Compound & Space group & Method & Remark & Energy of mixing from Na2BaFeV2O8 and Ag2BaFeV2O8 in the P-3m1 structure [meV/atom] \\
\hline
NaAgBaFeV$_2$O$_8$ & P3m1 & MACE-MPA-0 (machine-learned potential) & doubtful: the cell and its end members may not have kept one structure & 1.689 \\